| Compound | Symmetry | Method | Mean lattice thermal conductivity at 300 K [W/(m K)] | Mean lattice thermal conductivity at 300 K with a single isotope of each element [W/(m K)] |
|---|---|---|---|---|
| ordered Mg0.25Zn0.75Te | P-43m | DFT (r2SCAN) | 11.75 | 12.14 |